DFT results

| Crystal | System | Functional | Remark | Result |
|---|---|---|---|---|
| bare a-InGaZnO<sub>4</sub> surface | surface In atom (bonded to 3 O, and to C of the adsorbate; 0.6 Å below the adsorbate-free surface's top heavy atom) beside reacted InEt3 (split into C4H10In (on O) and C2H5 (on In)), coverage 0.86 per nm² | HSE06 ΔSCF on r2SCAN+rVV10 geometries | its lab check passed, but had no case like this; one small patch, and a learned potential made the glass; its calibration, in a metal, may not carry over; other products may be lower | In 3d5/2 BE (vs. E<sub>vac</sub> of the adsorbate-free surface, one-point calibration to experiment) 450.44 eV |
| Zn-Nb codoped zincblende GaN with 25% and 12.5% of the cations replaced, respectively | stress-free, one quasi-random Ga30Zn12Nb6N48 cell | r2SCAN+rVV10 | - | cell volume per cation 23.67 Å^3 |